DFT results

Q: What does r2SCAN+rVV10 give for P6/mmm LaZn5(0001) on P21 Te2O5(001)?
A: The shortest interatomic distance across the interface is 2.04 Å and the interfacial dipole shift is -1.40 eV.

Task: estimate the r2SCAN+rVV10 result for Sc2O3(100) (Ia-3) grown on SiC(100) (F-43m).
Answer: shortest interatomic distance across the interface 1.62 Å and interfacial dipole shift -0.864 eV

Task: estimate the r2SCAN+rVV10 result for MoO2(001) (P42/mnm) grown on GeTe(100) (Fm-3m), fit 2.
Answer: shortest interatomic distance across the interface 2.69 Å and interfacial dipole shift -0.452 eV

Q: What does r2SCAN+rVV10 with HSE06 band edges give for TaRu(110) (P4/mmm) on AgGaS2(110) (I-42d) (remark: this method failed a lab check: a barrier's change between two metals on one substrate)?
A: The n-type Schottky barrier is 0.389 eV and the p-type Schottky barrier is 1.88 eV.

Q: What does r2SCAN+rVV10 with HSE06 band edges give for R-3c Ti2O3(0001) on P-4m2 InGaSb2(100) [zincblende (110)] (remark: this method failed a lab check: a barrier's change between two metals on one substrate)?
A: The n-type Schottky barrier is 0.130 eV and the p-type Schottky barrier is -0.0174 eV.

Task: estimate the r2SCAN+rVV10 result for ScSe(100) (Fm-3m) grown on Ba2ZnO3(001) (C2/c) (remark: this method failed a lab check: work of separation).
Answer: ideal work of separation (W_sep) 0.917 J m-2

Task: estimate the HSE06 with r2SCAN's spin-orbit shift result for a vertical CaFI/MoTe2 heterostructure of monolayers.
Answer: theoretical band gap Eg of MoTe2 1.37 eV and theoretical band gap Eg of CaFI 5.25 eV

Task: estimate the r2SCAN+rVV10 result for Fd-3m ZnAl2S4(110) on P61 In2Se3(10-10).
Answer: ideal work of separation (W_sep) 0.607 J m-2, shortest interatomic distance across the interface 2.42 Å and interfacial dipole shift 0.149 eV

Q: What does r2SCAN+rVV10 give for P42/mnm RuO2(101) on R-3m Ti5Al2C3(0001)?
A: The ideal work of separation (W_sep) is 5.61 J m-2, the shortest interatomic distance across the interface is 1.91 Å and the CPD is 0.474 eV.

Q: What does r2SCAN give for intermetallic ScPdSn (space group P-62c)?
A: The magnetic moment per atom is 0.00 Bohr magnetons per atom.

Q: What does r2SCAN+rVV10 with HSE06 band edges give for Sr3P2O8(0001) (R-3m) with a Nb2O5(100) (C2/c) overlayer?
A: The valence band lineup (Nb2O5 measured from Sr3P2O8) is -2.81 eV and the conduction band lineup (Nb2O5 measured from Sr3P2O8) is -6.24 eV.

Q: What does r2SCAN+rVV10 give for P63mc CdS(10-10) on P42/mnm TiO2(110)?
A: The ideal work of separation (W_sep) is 0.906 J m-2, the shortest interatomic distance across the interface is 2.23 Å and the interfacial dipole shift is 0.0816 eV.